First-principles data

Au1 Br1 S1 [P21/c, monoclinic] by hybrid DFT (HSE06) => theoretical bandgap in the monolayer limit 2.11 eV